First-principles data

RuH(PF3) adsorbed on the Ru/Si-terminated (110) facet of RuSi with CsCl-type structure at an Si precoverage of 12.3 per nm², cell cross-section 0.97 nm^2 | rev-vdW-DF2 (remark: the surface itself rearranges) | shortest bond from adsorbate Ru to surface Si 2.32 Å | shortest bond from adsorbate Ru to surface Ru 2.92 Å | Ru-P bond length within the adsorbate 2.15 Å | longest F-P bond length within the adsorbate 1.59 Å | Ru-H bond length within the adsorbate 1.65 Å